Compound  Symmetry  Case  observed  Theory  Ionization energy [eV]
(10-10) 8H-ZnS surface  -  Zn2S2 termination above Zn3S3, from the bulk band edges  ZnS (phase not stated): ionisation energy = 7.5 eV (photothreshold)  HSE06  7.01
(-111) triclinic ordered SnSe1.5S0.5 surface  P-1  2 Se termination above 2 Sn, from the bulk band edges  -  r2SCAN+rVV10  6.27
Ba2MnV2O8(OH)  P21/m  (001) surface, ending in 2 O over Ba, from the bulk band edges  -  r2SCAN+U  5.32
(001) tetragonal AgZn2InS4 surface  I-42m  a half-occupied layer of Zn termination above 2 S, from the bulk band edges  -  HSE06  6.10
(110) monoclinic PdP2 surface  C2/c  P termination above P and Pd, from the bulk band edges  -  HSE06  5.62
Cu3Sn(PO4)4  Pm  (100) surface, ending in 3 O over O, from the bulk band edges  -  HSE06  8.69
(21-34) rhombohedral TiNb3O6 surface  R-3  TiNb3O6 termination above TiNb3O6, from the bulk band edges  -  r2SCAN+U  3.97
(110) alpha-CaF2 surface  -  CaF2 termination above CaF2, from the bulk band edges  CaF2 (Fm-3m): ionisation energy = 11.96 eV (printed as work function, counted from valence band top)  r2SCAN  7.62
(110) tetragonal Cu2MgSnTe4 surface  I-4  a half-occupied layer of Te termination above Te and CuSn, from the bulk band edges  -  r2SCAN+rVV10  5.03
(100) orthorhombic MgCd2O3 surface  Cmc21  Cd termination above O, from the bulk band edges  -  r2SCAN  6.11
(010) triclinic Pb2HgCrO6 surface  P-1  O termination above O and CrO, from the bulk band edges  -  r2SCAN+rVV10  6.46
(001) tetragonal Mg7NiO8 surface  P4/mmm  Mg2O2 termination above Mg2O2 and MgNiO2, from the bulk band edges  -  HSE06  5.67